Calculated properties

HfZr3Sb2P2 [P3m1] by r²SCAN+SOC (remark: doubtful: it includes the strain energy of another functional's geometry) -> formation energy -1.25 eV/atom
Zr2IrNi [Amm2] by PBEsol -> formation energy -0.68 eV/atom